Simulation summary

Within r²SCAN on r²SCAN+rVV10 geometries, one CO molecule in low-density a-SiO2 (one amorphous cell, at its Si8O8 ring bottleneck, nearest atom 2.4 Å from the center in the gas-free matrix, minimum penetrant–matrix distance C–O 2.61 Å) (remark: not checked against measurements; the glass is a bond-switching model) is found to have an activation energy for permeation, from the gas phase to the top of the easiest path through the glass of 0.66 eV and an E_TS − E_min for diffusion (TS: highest point of the easiest path through the glass, min: lowest-energy site) of 0.73 eV.